DFT results

intermetallic HfZrCu(100) (I4mm, #107), thickness t = 6.3 Å by DFT-PBEsol -> surface energy per unit area 2.16 J/m2
corundum-type In2O3 (R-3c), (0001) surface, 14.6 Å film by DFT-PBEsol -> surface energy per unit area 1.22 J/m2
Y2ScAlN4 (R-3m), (11-20) surface, 8.2 Å film by SevenNet-0 (machine-learned potential) -> surface energy per unit area 1.79 J/m2
GaAlNAs(11-20) (P3m1, #156), thickness t = 7.1 Å by DFT-PBEsol -> surface energy per unit area 0.17 J/m2
YInTeSe(11-20) (R3m, #160), thickness t = 4.2 Å by DFT-PBEsol -> surface energy per unit area 0.45 J/m2
cadmium indium aluminum oxide CdInAlO4 (R3m, #160), (11-20)-oriented surface, thickness t = 8.4 Å by PW91 (remark: doubtful: it includes the strain energy of another functional's geometry) -> surface energy per unit area 0.90 J/m2
intermetallic TaRe2(110) (I4/mmm, #139), thickness t = 8.9 Å by DFT-PBEsol -> surface energy per unit area 3.01 J/m2
indium gallium phosphide In4GaP5 (R3m, #160), (11-20)-oriented surface, thickness t = 8.3 Å by SevenNet-0+D3(BJ) (machine-learned potential) -> surface energy per unit area 0.75 J/m2
GaAlO3 (R-3), (10-11) surface, 8.1 Å film by MACE-MPA-0 (machine-learned potential) -> surface energy per unit area 1.58 J/m2
B1 KF(001), thickness t = 13.6 Å by DFT (r2SCAN) (remark: doubtful: it includes the strain energy of another functional's geometry) -> surface energy per unit area 0.23 J/m2
Ti2Mo2CN(100) (I-4m2, #119), thickness t = 8.5 Å by DFT-PBE -> surface energy per unit area 1.90 J/m2
scandium aluminum nitride ScAlN2 (I41/amd, #141), (001)-oriented surface, thickness t = 6.3 Å by PET-MAD-S 1.6 (machine-learned potential) -> surface energy per unit area 1.68 J/m2
rutile MgF2(001) (P42/mnm, #136), thickness t = 7.6 Å by DFT-PBEsol -> surface energy per unit area 1.06 J/m2
intermetallic Pt3Au(001) (C2/c, #15), thickness t = 6.9 Å by DFT-PBEsol -> surface energy per unit area 1.67 J/m2
hafnium oxide HfO2 (P21212, #18), (010)-oriented surface, thickness t = 5.1 Å by DFT (LDA) (remark: doubtful: it includes the strain energy of another functional's geometry) -> surface energy per unit area 2.74 J/m2
Au2Cu (P-3m1), (0001) surface, 13.2 Å film by EAM (force field) -> surface energy per unit area 1.01 J/m2